Computed values

| formula | symmetry | system | theory | result |
|---|---|---|---|---|
| PbGeO4 | Cmmm | (010) surface, 13.7 Å film | SevenNet-0 (machine-learned potential) | surface energy γ 0.61 J/m2 |
| alpha-NaH2N | Fddd, No. 70 | neutral H-site vacancy (VH), 32-atom cell | r2SCAN | mean radial shift ⟨Δr⟩ of the defect's first neighbours (negative if inward) 0.035 Å; maximum atomic displacement in the host lattice 0.829 Å |